DFT-r2SCAN predicts that HfRu2Ti in P4/mmm has a phonon-limited resistivity at 300 K of 6.0 μΩ cm.